Calculated properties

a-GaZnO (Ga:Zn = 1:2), O atom (neighbours Zn at 1.88 Å (which has 2 O), Zn at 1.99 Å (4 O), Zn at 2.10 Å (5 O), Zn at 2.13 Å (4 O); 2.88 Å from the defect) at an O vacancy holding one H (charge 0; as H on metal; the missing O was bonded to 2 Ga and 1 Zn; nearest metals Zn at 1.6 Å, Ga at 1.9 Å, Ga at 2.1 Å, Zn at 3.1 Å and Zn at 3.5 Å)
functional: HSE06 on r2SCAN geometries
remark: a learned potential made the glass; this form is never the stable one in HSE06
net s spin on the atom (in its PAW sphere): 0.003 electrons
net p spin on the atom (in its PAW sphere): 0.052 electrons

a-GaZnO (Ga:Zn = 1:1), O atom (neighbours Ga at 1.89 Å (which has 3 O), Ga at 1.90 Å (4 O), Zn at 1.95 Å (4 O); 3.06 Å from the defect) at an O vacancy with one H 3.2 Å away (charge 0; as H on metal; the missing O was bonded to 2 Ga and 1 Zn; the metals nearest to the vacant site are Ga at 1.6 Å, Zn at 1.7 Å, Zn at 2.6 Å, Ga at 3.1 Å and Ga at 3.2 Å)
functional: LAK on r2SCAN geometries
remark: a learned potential made the glass; this form is never the stable one in HSE06
net s spin on the atom (in its PAW sphere): 0.005 electrons
net p spin on the atom (in its PAW sphere): 0.052 electrons

a-InGaO (In:Ga = 2:1), Ga atom (neighbours O at 1.82, 1.87, 1.94 and 1.99 Å; nearest metal Ga at 2.91 Å; 2.08 Å from the defect) at an O vacancy with one H 2.7 Å away (charge 0; as H on metal; the missing O was bonded to 2 In and 2 Ga; the metals nearest to the vacant site are In at 1.9 Å, Ga at 2.1 Å, In at 2.2 Å, Ga at 2.5 Å and Ga at 3.6 Å)
functional: HSE06 on r2SCAN geometries
remark: a learned potential made the glass; this form is never the stable one in HSE06
net s spin on the atom (in its PAW sphere): 0.031 electrons
net p spin on the atom (in its PAW sphere): 0.043 electrons
net d spin on the atom (in its PAW sphere): 0.011 electrons

InGaZnO4 (amorphous, low density, 5.24 g/cm³), Zn atom (neighbours O at 1.94, 1.98, 2.00 and 2.09 Å; nearest metal Zn at 3.26 Å; 4.59 Å from the defect) at an O vacancy holding one H (charge 0; as H on metal; the missing O was bonded to 2 Ga and 1 Zn; nearest metals Ga at 2.1 Å, Ga at 2.5 Å, Zn at 2.7 Å, Ga at 3.4 Å and In at 3.4 Å)
functional: r²SCAN
remark: a learned potential made the glass; this form is never the stable one in HSE06
net s spin on the atom (in its PAW sphere): 0.004 electrons
net p spin on the atom (in its PAW sphere): 0.003 electrons
net d spin on the atom (in its PAW sphere): 0.002 electrons